Calculated properties

| Crystal | System | Theory | Remark | Rice-Wang strengthening energy per solute atom (positive = strengthening, negative = embrittling), solute in its most stable site on either fracture surface [eV] |
|---|---|---|---|---|
| Ga at the Σ19 (116)[1-10] symmetric tilt grain boundary in bcc Mo | one solute atom per 0.61 nm² | DFT-PBEsol | only its sign in r2SCAN was checked against measurements | -0.79 |